{"compound": "V_S–Ga_Sn defect complex in free-standing 1L 1T-SnS2", "method": "rev-vdW-DF2", "remark": "not checked against measurements", "binding energy (positive if they attract) (between neutral defects) [eV]": 1.42}